orthorhombic VNbO4 (Cmmm) by LDA (VWN) => mean density of states in a window of roughly ±0.2 eV centred on E_F 0.599 states/eV per atom, spin polarisation of the electronic states near the Fermi level 79.08 %, maximum spin magnetic moment on a single atom 1.302 μ_B